Calculated properties

Compound	Space group	Case	Method	Remark	Result
rhombohedral SbSc₂Te	R3m, no. 160	-	DFT (r2SCAN)	-	volume per atom 25.9 Å3/atom
tetragonal Se₄Sr₅Te	I4/m, no. 87	-	HSEsol	doubtful	average electron effective mass 0.37 m_e
Ti2VAu	Ama2	-	r2SCAN+SOC	-	near-Fermi-level density of states (DOS, window half-width ≈ 0.4 eV) 0.905 states/eV per atom
tetragonal Ba₃Fe₂O₅Te	P4/mmm, no. 123	substitutional phosphorus on the oxygen site (site 2 of 2), substitution level 1/15	DFT-PBEsol	not the ground state	near-Fermi-level density of states (DOS, window half-width ≈ 0.4 eV) 0.506 states/eV per atom; degree of spin polarisation around EF -22.34 %; net spin magnetisation per cell 21.36 μ_B; maximum site-projected spin moment 3.207 μ_B
trigonal titanium molybdenum nitride TiMoN₂	P-3m1, no. 164	-	DFT-PBEsol	-	volume per atom 9.6 Å3/atom
M-type LuO₄Ta	-	substitutional chromium on the lutetium site, substitution level 1/4	hybrid DFT (HSE06)	-	unit cell dimension a 6.847 Å; b-axis length 10.85 Å; lattice parameter c 4.956 Å; average bond length at the dopant site (8 nearest neighbors) 2.324 Å; ΔV/V (per-atom volumes) -2.211 %
davemaoite (CaO₃Si)	Pm-3m, no. 221	substitutional cobalt on the calcium site, substitution level 1/7	hybrid DFT (HSE06)	-	net spin magnetisation per cell 3 μ_B; maximum site-projected spin moment 2.816 μ_B
antiperovskite CCo₃Mg	-	-	hybrid DFT (HSE06)	-	near-Fermi-level density of states (DOS, window half-width ≈ 0.4 eV) 0.495 states/eV per atom; degree of spin polarisation around EF -74.71 %; maximum site-projected spin moment 1.887 μ_B
La6Ru6Zn2Cd	Immm	-	DFT (r2SCAN)	-	near-Fermi-level density of states (DOS, window half-width ≈ 0.4 eV) 0.720 states/eV per atom; excess enthalpy over a mechanical mixture of Immm La₂Ru₂Zn and Immm La₂Ru₂Cd 4.826 meV per atom
tetragonal intermetallic V₂Pt	I4/mmm, no. 139	-	GAM	-	calculated band gap 0.00 eV
Hf3MnIr2	P4/mmm	-	DFT-PBEsol	-	lowest q = 0 optical phonon frequency ν_opt (minus sign if imaginary) 64.28 cm^-1
monoclinic Ge₂MgO₇Zr	C2, no. 5	neutral oxygen self-interstitial, 33-atom supercell, referenced to the pure elements	MACE-MPA-0 (machine-learned potential)	-	E_form 1.61 eV
Cu2GeS3	Imm2	(010) surface, 22.1 Å film	DFT-PBEsol	-	surface energy γ 0.39 J/m²
rhombohedral CdPb₃S₂Se₂	R-3m, no. 166	-	hybrid DFT (HSE06)	-	volume per atom 26.2 Å3/atom
rhombohedral Ni₃Se₂	R32, no. 155	(10-10) surface, 10.3 Å thick film	MS1	-	near-Fermi-level density of states (DOS, window half-width ≈ 0.2 eV) 0.610 states/eV per atom
Hf4MoGe3	C2/c	Zn substituting for Ge (next to 2 Ge and 8 Hf), 1 in 12	r2SCAN+SOC	doubtful: it includes the strain energy of another functional's geometry	substitution energy E_sub 0.95 eV